Simulation summary

Crystal, System, Functional, Remark, "Lowest segregation energy, referenced to a substitutional site in bulk Mo (negative values favour segregation) [eV]"
Al at the Σ3 (111)[11̄0] symmetric tilt grain boundary of bcc Mo, one solute per 0.69 nm² of boundary area, r²SCAN, this method missed its lab check, -0.24